Computed values

AlSe, sheet
functional: r2SCAN+SOC
directional harmonic mean hole mass ⟨1/mh*⟩⁻¹: 2.874 mₑ

copper bismuth oxide CuBiO2 (Immm), ε_biax = -2.25% in the (010) plane
functional: LAK
directional harmonic mean hole mass ⟨1/mh*⟩⁻¹: 1.496 mₑ
total energy per atom referenced to zero strain: 11.25 meV per atom
mean in-plane stress σ∥ (positive = tensile): -4.380 GPa

magnesium cadmium oxide Mg3Cd2O5 (I4/mmm), ε_biax = +1.2% in the (100) plane
functional: DFT (PBE)
remark: doubtful
directional harmonic mean hole mass ⟨1/mh*⟩⁻¹: 0.678 mₑ

indium aluminum antimonide InAlSb2 (P3m1), ε_[11-20] = +1%, uniaxial
functional: r2SCAN meta-GGA
directional harmonic mean hole mass ⟨1/mh*⟩⁻¹: 0.139 mₑ
total energy per atom referenced to zero strain: 0.720 meV per atom
uniaxial normal stress (compression negative): 0.709 GPa

SnGeSe2, sheet
functional: revTPSS
directional harmonic mean hole mass ⟨1/mh*⟩⁻¹: 0.140 mₑ

BiSbSeTe2, sheet, +3.2% uniaxial strain in its plane, at right angles to a shortest lattice vector, other dimensions held
functional: DFT (PBEsol)
directional harmonic mean hole mass ⟨1/mh*⟩⁻¹: 0.488 mₑ

scandium gallium aluminum nitride Sc2GaAl3N6 (Cm), ε_biax = +2% in the (100) plane
functional: DFT (PBE)
directional harmonic mean hole mass ⟨1/mh*⟩⁻¹: 0.351 mₑ
total energy per atom referenced to zero strain: 11.80 meV per atom
mean in-plane stress σ∥ (positive = tensile): 9.513 GPa

Al4Se3S (P3m1)
functional: PBE+D3(BJ)
directional harmonic mean hole mass ⟨1/mh*⟩⁻¹: 0.457 mₑ

gallium aluminum arsenide GaAl3As4 (Cc)
functional: r2SCAN meta-GGA
directional harmonic mean hole mass ⟨1/mh*⟩⁻¹: 0.228 mₑ

PtZrS2Se2 (P2/m)
functional: PBE+D3(BJ)
directional harmonic mean hole mass ⟨1/mh*⟩⁻¹: 0.480 mₑ
GH: 22.36 GPa
polycrystalline Young's modulus (Hill): 56.26 GPa
Poisson's ratio (Hill): 0.258

Mg8S4Se3Te (P3m1), ε_biax = +2.25% in the (0001) plane, all other strains zero
functional: DFT (PBE)
directional harmonic mean hole mass ⟨1/mh*⟩⁻¹: 0.500 mₑ
total energy per atom referenced to zero strain: 8.580 meV per atom
mean in-plane stress σ∥ (positive = tensile): 2.289 GPa

thortveitite-type In2Ge2O7 (C2/m), -1.2% uniaxial strain along [001]
functional: DFT (PBEsol)
directional harmonic mean hole mass ⟨1/mh*⟩⁻¹: 1.222 mₑ
total energy per atom referenced to zero strain: 0.787 meV per atom
uniaxial normal stress (compression negative): -1.578 GPa

InAl2AsSb2 (Cm)
functional: DFT (PBEsol)
directional harmonic mean hole mass ⟨1/mh*⟩⁻¹: 0.122 mₑ
GH: 28.30 GPa
polycrystalline Young's modulus (Hill): 72.36 GPa
Poisson's ratio (Hill): 0.279
Vickers hardness (empirical model): 4.273 GPa

Al3Ga4As6P (I-4m2)
functional: PBE+D3
directional harmonic mean hole mass ⟨1/mh*⟩⁻¹: 0.156 mₑ

hexagonal gallium monophosphide, ε_biax = +1.6% in the (10-10) plane
functional: GLLB-SC
directional harmonic mean hole mass ⟨1/mh*⟩⁻¹: 0.269 mₑ
expt.: unstrained GaP (F-43m): hole mass 0.6 m_e (weighted average)

Zn4Te2SSe (C2), C2 configuration
functional: DFT (PBEsol)
directional harmonic mean hole mass ⟨1/mh*⟩⁻¹: 0.270 mₑ
energy difference ΔE with respect to the Amm2 ordered configuration: -2.152 meV per atom

barium calcium tungsten oxide BaCaW2O8 (I-4), at 15 GPa
functional: DFT (PBE)
directional harmonic mean hole mass ⟨1/mh*⟩⁻¹: 1.675 mₑ

K2AgBi (Cmcm), +1.5% uniaxial strain along [100], other dimensions held
functional: DFT (PBE)
directional harmonic mean hole mass ⟨1/mh*⟩⁻¹: 1.274 mₑ
total energy per atom referenced to zero strain: 0.750 meV per atom
uniaxial normal stress (compression negative): 0.450 GPa

cadmium mercury zinc sulfide CdHgZn6S8 (P3m1), shear strain of +2.25% between the [11-20] and [1-100] directions
functional: DFT (PBE)
directional harmonic mean hole mass ⟨1/mh*⟩⁻¹: 0.506 mₑ

calcium indium telluride CaIn2Te4 (I-4)
functional: AM05
directional harmonic mean hole mass ⟨1/mh*⟩⁻¹: 1.094 mₑ
GH: 6.96 GPa
polycrystalline Young's modulus (Hill): 18.82 GPa
elastic stiffness coefficient c11: 57.13 GPa
elastic stiffness coefficient c12: 19.42 GPa

MgBaF2I2 (Cm)
functional: GLLB-SC
remark: doubtful
directional harmonic mean hole mass ⟨1/mh*⟩⁻¹: 1.048 mₑ

SnCSi2O8 (C2), at 2 GPa
functional: DFT (PBE)
remark: doubtful
directional harmonic mean hole mass ⟨1/mh*⟩⁻¹: 3.369 mₑ

Cd4Si3GeN8 (P1)
functional: r2SCAN meta-GGA
directional harmonic mean hole mass ⟨1/mh*⟩⁻¹: 1.057 mₑ

Na3BN2 (P2_1/c), ε_biax = -1.6% in the (100) plane
functional: rev-vdW-DF2
directional harmonic mean hole mass ⟨1/mh*⟩⁻¹: 2.849 mₑ

Sn4GeSiO8 (P3m1)
functional: mBJ
remark: doubtful
directional harmonic mean hole mass ⟨1/mh*⟩⁻¹: 1.060 mₑ

Tl2TeCl6 (Fm-3m), ε_[001] = -1%, uniaxial
functional: DFT (PBE)
directional harmonic mean hole mass ⟨1/mh*⟩⁻¹: 3.647 mₑ

lead hafnium zirconium oxide Pb2HfZrO6 (P4/mmm)
functional: rSCAN
remark: doubtful
directional harmonic mean hole mass ⟨1/mh*⟩⁻¹: 0.768 mₑ

HgCd3S3Se (P3m1)
functional: GLLB-SC
directional harmonic mean hole mass ⟨1/mh*⟩⁻¹: 0.312 mₑ

barium titanium tin oxide Ba2TiSnO6 (P4/mmm)
functional: r2SCAN meta-GGA
remark: doubtful
directional harmonic mean hole mass ⟨1/mh*⟩⁻¹: 1.163 mₑ

tungsten molybdenum telluride WMoTe4 (P-6m2), at 4.5 GPa
functional: r2SCAN+rVV10
remark: doubtful
directional harmonic mean hole mass ⟨1/mh*⟩⁻¹: 1.187 mₑ

Hf2ZrTi2O10 (R3m)
functional: DFT (PBEsol)
directional harmonic mean hole mass ⟨1/mh*⟩⁻¹: 0.768 mₑ

cubic rubidium triiodoplumbate (Pm-3m)
functional: RPBE
directional harmonic mean hole mass ⟨1/mh*⟩⁻¹: 0.186 mₑ
GH: 5.77 GPa
polycrystalline Young's modulus (Hill): 15.04 GPa
elastic stiffness coefficient c11: 29.69 GPa
elastic stiffness coefficient c12: 4.36 GPa